{"compound": "HfTi2N2", "space_group": "Immm", "method": "PET-OMAD-S (machine-learned potential)", "energy of formation [eV per atom]": -1.7}
{"compound": "VCu6In", "space_group": "P4/mmm", "method": "optB88-vdW", "remark": "not the ground state; doubtful: it includes the strain energy of another functional's geometry", "energy of formation [eV per atom]": 0.1}
{"compound": "Sn3Te4", "space_group": "P21/c", "method": "MS0", "remark": "doubtful: it includes the strain energy of another functional's geometry", "energy of formation [eV per atom]": -0.1}
{"compound": "Mo2CoNiSi2", "space_group": "F-43m", "method": "r²SCAN", "energy of formation [eV per atom]": -0.1}
{"compound": "GaB3NP3", "space_group": "Pm", "method": "LDA", "remark": "doubtful: it includes the strain energy of another functional's geometry", "energy of formation [eV per atom]": -0.1}
{"compound": "Ta2Ir5Fe", "space_group": "Amm2", "method": "r²SCAN", "remark": "doubtful: it includes the strain energy of another functional's geometry", "energy of formation [eV per atom]": -0.6}
{"compound": "Ta2CN", "space_group": "I41/amd", "method": "r²SCAN", "energy of formation [eV per atom]": -0.9}
{"compound": "Bi2Sb2STe5", "space_group": "P2/m", "method": "PET-MAD-S 1.6+D3(BJ) (machine-learned potential)", "energy of formation [eV per atom]": -0.2}
{"compound": "CrMnO2F2", "space_group": "Cmmm", "method": "RPA@r²SCAN", "energy of formation [eV per atom]": -2.4}
{"compound": "Fe2PtGa3", "space_group": "P4/mmm", "method": "r²SCAN", "remark": "doubtful: it relaxed to a cell whose proportions differ from the given one's by over 8%", "energy of formation [eV per atom]": -0.2}
{"compound": "TiSnNbS6", "space_group": "P-31c", "method": "rev-vdW-DF2", "energy of formation [eV per atom]": -1.0}
{"compound": "Cu2VGaO4", "space_group": "P-6m2", "method": "r²SCAN", "energy of formation [eV per atom]": -1.7}